At the LDA level, Sn substituting for Al (Sn_{Al}) (site 4 of 5) in TaNbAl10 (P312) (2.5% Sn) (remark: doubtful) shows a density of electronic states g(E) within roughly 0.4 eV on either side of the Fermi level of 0.426 states/eV per atom.
At the revTPSS level, the (001) surface of HfZrO4 (P21/c) (8.0 Å film) (remark: doubtful: it includes the strain energy of another functional's geometry) shows an E_surf of 1.48 J m⁻².
At the LDA level, Sb substituting for W (Sb_{W}) in a sheet of WTe2 (tungsten telluride) (1 in 12) shows a substitution energy of 3.13 eV.
At the GGA-PBEsol level, Fe substituting for In in InN (F-43m) (1 in 16) shows a total spin magnetic moment of the cell of 4.926 Bohr magnetons and a largest atomic spin magnetic moment of 3.620 Bohr magnetons.
At the GGA-PBE level, a neutral W vacancy (V_{W}) in WCu (P4/mmm) (32-atom cell, Cu-rich) shows a formation enthalpy of 2.26 eV.
At the GGA-PBE level, the (110) surface of ScTaFe (Fmmm) (4.5 Å film) (remark: doubtful: it includes the strain energy of another functional's geometry) shows an E_surf of 1.98 J m⁻².
At the GGA-PBEsol level, Pd12Zr2GeSi3 (P-6) (remark: doubtful: it includes the strain energy of another functional's geometry) shows a formation energy referenced to the P-6 phases of Pd4GeSi and Pd4ZrSi of -7.078 meV per atom.
At the r²SCAN level, Pb substituting for Zr (Pb_{Zr}) in HfZrN2 (R-3m) (1 in 7) shows a length of lattice vector a of 3.238 Å, a c-axis lattice parameter of 16.11 Å, a ⟨d_NN⟩ (dopant site, 6-fold coordination) of 2.485 Å and a lattice volume change on a per-atom basis of 3.326 %.